cesium vanadium selenide CsVSe2 [C2/c, no. 15], (001) slab, 8.0 Å thick film by DFT (r2SCAN) → surface energy 0.45 J/m²